DFT results

Crystal  Theory  Remark  Lowest hopping diffusion barrier [eV]
lone Co adatom on the Mg-alloyed Cu(111) surface, with Mg in 25% of top-layer sites  r²SCAN+rVV10  not checked against measurements; the added element's arrangement is assumed  0.703